| compound | system | method | computed largest E<sub>g</sub> near the Fermi energy [eV] | computed gap between the highest occupied and lowest unoccupied levels [eV] | lab value |
|---|---|---|---|---|---|
| B-type Sc<sub>2</sub>O<sub>3</sub> | Sn<sub>Sc</sub> (site 3 of 3), 1 in 12 | r2SCAN+rVV10 | 3.888 | 0.000 | undoped Sc2O3 (Ia-3): band gap 6.0 eV (approximate) |